First-principles data

According to DFT-PBEsol, SrIrGaO6 (strontium iridium gallium oxide) in P312 has an atomic volume of 13.7 Å³/atom.
At the r²SCAN+D3(BJ) level, C5H5ClIN in P2_1/m (-0.75% strain applied along the [001] axis) shows a calculated band gap of 2.36 eV.